Computed values

* Bi5SbSeTe8, free-standing 2D crystal, ε = +1.5% along the shortest lattice translation, zero transverse strain: PBE0@PBE theoretical Eg 1.68 eV